Simulation summary

Q: What does GGA-PBE give for the MoC/HfO2(1.8 nm)/SiO2(0.7 nm) MOS structure whose oxygen and contact planes respectively contain 2 N and 4 Al?
A: The work of separation is 5.10 J/m².

Task: estimate the GGA-PBEsol result for type-A epitaxial NiSi2 on 3 × 10²⁰ cm⁻³ doped Si with 1/3 phosphorus occupancy in plane 0.
Answer: work of separation 2.53 J/m² and Fermi level's depth in the slab's own bands 0.00 eV

Q: What does PBEsol rigid separation give for the HfN-gated HfO2/SiO2 stack (t_HfO2 = 1.8 nm, t_SiO2 = 0.7 nm, Al ×1 and Sc ×1 in cap plane, VO ×3 in O plane, vacancy ×4 in contact plane)?
A: The work of separation is 7.58 J/m².

Q: What does GGA-PBEsol give for the TiN/HfO2 (1.9 nm)/SiO2 (0.7 nm) stack with 2 Ti in the cap plane, 3 N in the O plane and 4 Al in the contact plane?
A: The work of separation is 8.02 J/m².

Q: What does PBE give for B-type CoSi2/Si (1/3 B in plane 2, doping 1.5 × 10²⁰ cm⁻³)?
A: The work of separation is 2.65 J/m², the Fermi level's depth in the slab's own bands is 0.071 eV, the log10 of the n-type contact resistivity is -7.84 Ω cm² and the log10 of the p-type contact resistivity is -9.00 Ω cm².